DFT results

formula, system, method, remark, result
"polar orthorhombic Pca21 phase of HfO2 in which aluminum replaces 12.5% of the cations, filling consecutive cation planes normal to c one at a time, and 3.12% of the oxygen atoms are removed for charge balance", "mechanically free, Hf28Al4O62 cell, monodomain, long axis as 1, polarization as 3, sign of P taken from the fluorite reference", DFT-r2SCAN, not checked against measurements, "thin-film piezoelectric coefficient d33,f along c, substrate-clamped -3.01 pm/V"
polar orthorhombic (Pca21) HfO2 with Ti on 12.5% of the cation sites, "(111) film, -2% biaxial strain, Hf28Ti4O64 SQS cell, single domain, axis 1 = long axis, axis 3 ∥ P (fluorite reference)", DFT-PBEsol, not checked against measurements, "d33,f (clamped film, out-of-plane) -2.37 pm/V"
wurtzite AlN alloyed with Sc at 41.7% of the cation sites, "(0001) thin film under 0% biaxial strain, one quasirandom Al28Sc20N48 supercell, monodomain state", DFT (LDA), not checked against measurements; functionals disagree widely, "d33,f (clamped film, out-of-plane) 26.02 pm/V"
"(Ca, Nb)-codoped w-GaN with Ca on 33.3% and Nb on 16.7% of cation sites", "zero external stress, random alloy modelled by one Ga24Ca16Nb8N48 SQS, no domain walls", DFT-PBEsol, the same calculation in r2SCAN+rVV10 missed its lab check; functionals disagree widely, "thin-film piezoelectric coefficient d33,f along c, substrate-clamped 10.86 pm/V"
wurtzite GaN alloyed with B at 16.7% of the cation sites, "(0001) thin film under -3% biaxial strain, one quasirandom Ga40B8N48 supercell, monodomain state", r2SCAN+rVV10, this method missed its lab check, "d33,f (clamped film, out-of-plane) -0.53 pm/V"
wurtzite GaN alloyed with In at 33.3% of the cation sites, "(0001) thin film under +1% biaxial strain, one quasirandom Ga32In16N48 supercell, monodomain state", DFT (LDA), the same calculation in r2SCAN+rVV10 missed its lab check, "d33,f (clamped film, out-of-plane) 3.52 pm/V"
"vacancy-compensated Y-doped Pca2₁ Hf0.5Zr0.5O2, Y on 12.5% of cation sites and vacancies on 3.12% of O sites", "(001) film, +2% biaxial strain, Hf14Zr14Y4O62 SQS cell, single domain, axis 1 = long axis, axis 3 ∥ P (fluorite reference)", DFT-PBEsol, not checked against measurements, "d33,f (clamped film, out-of-plane) -4.72 pm/V"
wurtzite AlN alloyed with In at 8.33% of the cation sites, "(0001) thin film under -2% biaxial strain, one quasirandom Al44In4N48 supercell, monodomain state", DFT (LDA), the same calculation in r2SCAN+rVV10 missed its lab check, "d33,f (clamped film, out-of-plane) 2.89 pm/V"
wurtzite GaN with Sc on 50% of the cation sites, "(0001) film at +3% biaxial strain, one quasi-random Ga24Sc24N48 cell, single domain", DFT-r2SCAN, the same calculation in r2SCAN+rVV10 missed its lab check, "d33,f (clamped film, out-of-plane) 32.93 pm/V"
"La,Ta-codoped polar orthorhombic ZrO2 (Pca2₁) with 6.25% La and 6.25% Ta on the cation sites", "(001) film, 0% biaxial strain, Zr28La2Ta2O64 SQS cell, single domain, axis 1 = long axis, axis 3 ∥ P (fluorite reference)", DFT (LDA), not checked against measurements, "d33,f (clamped film, out-of-plane) -5.71 pm/V"
wurtzite GaN alloyed with B at 8.33% of the cation sites, "(0001) thin film under -2% biaxial strain, one quasirandom Ga44B4N48 supercell, monodomain state", DFT-PBEsol, the same calculation in r2SCAN+rVV10 missed its lab check, "d33,f (clamped film, out-of-plane) 0.75 pm/V"
wurtzite AlN with Ca on 8.33% of the cation sites and Si on 8.33% of the cation sites, "(0001) film at -3% biaxial strain, one quasi-random Al40Ca4Si4N48 cell, single domain", DFT-PBEsol, the same calculation in r2SCAN+rVV10 missed its lab check, "d33,f (clamped film, out-of-plane) 2.66 pm/V"
"(Zn, Ti)-codoped w-AlN with Zn on 8.33% and Ti on 8.33% of cation sites", "(0001) thin film under +2% biaxial strain, one quasirandom Al40Zn4Ti4N48 supercell, monodomain state", DFT (LDA), the same calculation in r2SCAN+rVV10 missed its lab check, "d33,f (clamped film, out-of-plane) 9.72 pm/V"
polar orthorhombic (Pca21) ZrO2 with N on 3.12% of the anion sites and compensating vacancies on 1.56% of the O sites, "(111) film at 0% biaxial strain, Zr32O61N2 cell, single domain, axis 1 the long one and 3 along the polarization as counted from fluorite", r2SCAN+rVV10, not checked against measurements, "d33,f (clamped film, out-of-plane) -1.79 pm/V"
wurtzite Al0.67Sc0.33N alloyed with La at 16.7% of the cation sites, "(0001) thin film under +2% biaxial strain, one quasirandom Al24Sc16La8N48 supercell, monodomain state", r2SCAN+rVV10, this method missed its lab check, "d33,f (clamped film, out-of-plane) 13.78 pm/V"
polar orthorhombic (Pca21) ZrO2 with Ti on 18.8% of the cation sites, "zero stress, single Zr26Ti6O64 SQS, single domain, axis 1 ∥ long axis, axis 3 ∥ P (fluorite reference)", DFT-HSE06, not checked against measurements; functionals disagree widely, "thin-film piezoelectric coefficient d33,f along c, substrate-clamped -6.36 pm/V"
"vacancy-compensated Sc-doped Pca2₁ HfO2, Sc on 6.25% of cation sites and vacancies on 1.56% of O sites", "(111) film, -1% biaxial strain, Hf30Sc2O63 SQS cell, single domain, axis 1 = long axis, axis 3 ∥ P (fluorite reference)", r2SCAN+rVV10, not checked against measurements, "d33,f (clamped film, out-of-plane) -1.80 pm/V"
wurtzite ZnO with Mg on 66.7% of the cation sites, "(0001) film at -1% biaxial strain, one quasi-random Mg32Zn16O48 cell, single domain", r2SCAN+rVV10, this method missed its lab check, "d33,f (clamped film, out-of-plane) 7.61 pm/V"
"o-HfO2 (Pca2₁, polar)", "(111) layer strained biaxially by +1%, no domain walls, long axis as 1 and polarization direction as 3, fluorite taken as the nonpolar reference", r2SCAN+rVV10, not checked against measurements, "d33,f (clamped film, out-of-plane) -1.46 pm/V"
charge-compensated Al/Ce co-doped polar orthorhombic HfO2 (Pca2_1) with Al on 12.5% and Ce on 6.25% of cation sites and vacancies on 3.12% of O sites, "zero stress, single Hf26Al4Ce2O62 SQS, single domain, axis 1 ∥ long axis, axis 3 ∥ P (fluorite reference)", r2SCAN+rVV10, not checked against measurements, "thin-film piezoelectric coefficient d33,f along c, substrate-clamped -7.31 pm/V"
wurtzite GaN with Y on 16.7% of the cation sites, "(0001) film at +1% biaxial strain, one quasi-random Ga40Y8N48 cell, single domain", DFT (LDA), the same calculation in r2SCAN+rVV10 missed its lab check, "d33,f (clamped film, out-of-plane) 6.17 pm/V"
"vacancy-compensated Mg-doped Pca2₁ Hf0.5Zr0.5O2, Mg on 3.12% of cation sites and vacancies on 1.56% of O sites", "(111) film, +3% biaxial strain, Zr16Hf15MgO63 SQS cell, single domain, axis 1 = long axis, axis 3 ∥ P (fluorite reference)", DFT-r2SCAN, not checked against measurements, "d33,f (clamped film, out-of-plane) 2.18 pm/V"
polar orthorhombic (Pca21) Hf0.5Zr0.5O2 with Er on 6.25% of the cation sites and compensating vacancies on 1.56% of the O sites, "(111) film at -2% biaxial strain, one quasi-random Hf15Zr15Er2O63 cell, single domain, axis 1 the long one and 3 along the polarization as counted from fluorite", r2SCAN+rVV10, not checked against measurements, "d33,f (clamped film, out-of-plane) -3.33 pm/V"
Pca2₁ Hf0.5Zr0.5O2 with an uncompensated oxygen-vacancy concentration of 3.12% of the O sublattice, "(111) film, +2% biaxial strain, Hf16Zr16O62 SQS cell, single domain, axis 1 = long axis, axis 3 ∥ P (fluorite reference)", DFT-r2SCAN, not checked against measurements, "d33,f (clamped film, out-of-plane) -1.83 pm/V"